Simulation summary

r2SCAN predicts that In7P2As3Sb2 [Cm] has a mean atomic volume of 29.5 Å^3/atom. HSE06 gives CdNa$_{2}$S$_{3}$SeSi [No. 36] a mean atomic volume of 22.0 Å^3/atom. BEEF-vdW predicts that W5Ge [Cmmm] has a mean atomic volume of 15.9 Å^3/atom. r2SCAN gives LaMn$_{2}$O$_{7}$Sr$_{2}$ [No. 107] (ferromagnetic (100) planes stacked antiferromagnetically) a mean atomic volume of 12.5 Å^3/atom. MACE-MPA-0 (machine-learned potential) gives MoSi [P213] a mean atomic volume of 14.6 Å^3/atom. PBEsol predicts that Ag$_{2}$Co$_{4}$TiW [No. 115] has a mean atomic volume of 12.8 Å^3/atom. MEAM (force field) predicts that CoFe$_{6}$Mn [No. 123] (uniaxial strain ε = +1.5% along [001]) has a mean atomic volume of 11.8 Å^3/atom. r2SCAN predicts that C$_{6}$HfMo$_{2}$Ta$_{4}$Zr [No. 6] has a mean atomic volume of 12.4 Å^3/atom.